DFT results

compound & symmetry & theory & net magnetization [μB/atom] \\
\hline
Sc3SbS6 & P-3 & r2SCAN+rVV10 & 0.0 \\